Simulation summary

Compound, Space group, Functional, Result
FePt₃, Cmmm, DFT (r2SCAN), EFG V_zz (Fe) -4.28 ×10²¹ V/m²; asymmetry parameter of the electric field gradient at Fe 0.48
Li₃Ca₂NbO₆, C2/m, DFT (r2SCAN), EFG V_zz (Ca) 2.27 ×10²¹ V/m²; asymmetry parameter of the electric field gradient at Ca 0.16; abs(C_Q) for Ca 2.24 MHz; highest ν_NQR(Ca) 0.478 MHz; EFG V_zz (Nb) 1.89 ×10²¹ V/m²; asymmetry parameter of the electric field gradient at Nb 0.61
Nb₂VRh, P4₂/mmc, DFT (r2SCAN), EFG V_zz (Nb) 12.3 ×10²¹ V/m²; asymmetry parameter of the electric field gradient at Nb 0.14; abs(C_Q) for Nb 95.3 MHz; highest ν_NQR(Nb) 15.8 MHz; EFG V_zz (V) 0.15 ×10²¹ V/m²; asymmetry parameter of the electric field gradient at V 0.00
CoSbTe, P2/m, DFT (r2SCAN), EFG V_zz (Sb) -8.44 ×10²¹ V/m²; asymmetry parameter of the electric field gradient at Sb 0.98; abs(C_Q) for Sb 111 MHz; highest ν_NQR(Sb) 29.4 MHz; EFG V_zz (Te) 27.6 ×10²¹ V/m²; asymmetry parameter of the electric field gradient at Te 0.19
LaCo₃Cr₄O₁₂, Im3̄, r2SCAN+U, EFG V_zz (La) 0.00 ×10²¹ V/m²; EFG V_zz (Co) -11.8 ×10²¹ V/m²; asymmetry parameter of the electric field gradient at Co 0.19; abs(C_Q) for Co 120 MHz; highest ν_NQR(Co) 25.7 MHz; EFG V_zz (Cr) -0.28 ×10²¹ V/m²
Ca6Bi3As, P21/c, r2SCAN+rVV10, EFG V_zz (As) 3.83 ×10²¹ V/m²; asymmetry parameter of the electric field gradient at As 1; abs(C_Q) for As 28.8 MHz; highest ν_NQR(As) 16.6 MHz
YCuGa2, Cmmm, DFT (r2SCAN), EFG V_zz (Y) 1.82 ×10²¹ V/m²; asymmetry parameter of the electric field gradient at Y 0.27; EFG V_zz (Cu) -0.94 ×10²¹ V/m²; asymmetry parameter of the electric field gradient at Cu 0.26; abs(C_Q) for Cu 5.02 MHz; highest ν_NQR(Cu) 2.54 MHz
NaUCl₆, C2/m, r2SCAN+rVV10, EFG V_zz (Na) -0.35 ×10²¹ V/m²; asymmetry parameter of the electric field gradient at Na 0.45; abs(C_Q) for Na 0.872 MHz; highest ν_NQR(Na) 0.450 MHz
Cu6ZnGa3, P21/m, DFT (r2SCAN), EFG V_zz (Zn) 1.32 ×10²¹ V/m²; asymmetry parameter of the electric field gradient at Zn 0.27; abs(C_Q) for Zn 3.89 MHz; highest ν_NQR(Zn) 1.15 MHz
La₂In₅Ge, Pbam, DFT (r2SCAN), EFG V_zz (La) 4.11 ×10²¹ V/m²; asymmetry parameter of the electric field gradient at La 0.12; abs(C_Q) for La 20.5 MHz; highest ν_NQR(La) 4.38 MHz; EFG V_zz (Ge) 17.7 ×10²¹ V/m²; asymmetry parameter of the electric field gradient at Ge 0.25
MgSiAsP, Cc, DFT (r2SCAN), EFG V_zz (Mg) 1.31 ×10²¹ V/m²; asymmetry parameter of the electric field gradient at Mg 0.07; abs(C_Q) for Mg 6.29 MHz; highest ν_NQR(Mg) 1.89 MHz; EFG V_zz (Si) 0.47 ×10²¹ V/m²; asymmetry parameter of the electric field gradient at Si 0.49
Ba3Pd2Bi4, C2/m, r2SCAN+rVV10, EFG V_zz (Pd) -7.70 ×10²¹ V/m²; asymmetry parameter of the electric field gradient at Pd 0.48; abs(C_Q) for Pd 123 MHz; highest ν_NQR(Pd) 35.4 MHz